Computed values

ordered In0.75Ga0.25Te0.25Se0.5S0.25 (No. 10) by SG4 (remark: doubtful: it includes the strain energy of another functional's geometry) => E_mix (ref. Ga4TeSe2S and In4TeSe2S, both P2/m) 24.39 meV/atom
ordered In0.625Ga0.375Te0.25Se0.5S0.25 (No. 6) by HSE06+D3 => E_mix (ref. Ga4TeSe2S and In4TeSe2S, both P2/m) 13.20 meV/atom